With r²SCAN+rVV10, we obtain for lead diselenide (PbSe2) (space group P-3m1, trigonal) an E_f of -0.16 eV/atom.
With an optimally tuned hybrid (PBE-based, with a spin-orbit correction), we obtain for AgZn2BO4 (space group I-42m) a computed Eg,dir − Eg,fund (OT hybrid functional) of 1.00 eV.